| Crystal | Symmetry | Method | Hole effective mass at 4 degrees from the crystallographic c direction [m0] | b-axis hole mass mh,b [m0] | Hole effective mass at 4° from the normal to the bc plane [m0] |
|---|---|---|---|---|---|
| Co₂TeO₃ | C2/c | r²SCAN+U | 0.39 | 6.1 | 11 |